Calculated properties

rhombohedral GaF₃
functional: PBE0
calculated direct gap E_g,dir: 7.820 eV
observed: band gap 9.8 eV